DFT results

Crystal, Symmetry, Theory, Result
CuZr3S6, No. 1, DFT-r2SCAN, total magnetic moment per atom 0.00 μB/atom
NaFe2As2, No. 139, DFT-r2SCAN, formation energy from the elements -0.30 eV per atom
AgNbO3 (silver metaniobate), No. 140, DFT-r2SCAN, total magnetic moment per atom 0.00 μB/atom
trirutile-type nickel tantalate, -, PBEsol+DMFT at 600 K, share of the density of states projected onto magnetic ions at the poorer edge of that gap 2 %
HfNiBeB3, No. 38, DFT-r2SCAN, formation energy from the elements -0.43 eV per atom
Pr2Fe3B12, Pmm2, DFT-PBE, formation energy from the elements -0.29 eV per atom
BaCa2Bi2, No. 164, DFT-PBE, crystallographic density Dx 5.12 g cm⁻³; ΔE vs. competing phases -36 meV atom⁻¹; E_coh 3.09 eV per atom
Cu3ZnO4(AsO4), No. 160, DFT-r2SCAN, crystallographic density Dx 5.61 g cm⁻³; ΔE vs. competing phases 181 meV atom⁻¹; E_coh 3.80 eV per atom
InOBr (indium oxide bromide), No. 59, DFT-HSE06, calculated direct band gap 3.36 eV
Rb2NdScSe4, R3m, r²SCAN+rVV10, formation energy from the elements -1.91 eV per atom
Th4Mn6Ge4C3, No. 12, DFT-r2SCAN, volume per atom 18.1 Å³/atom
MgCN2, R-3m, derived from r²SCAN and from AFQMC on cohesion (with the RPA's size correction), AFQMC cohesive energy density 0.497 eV/Å³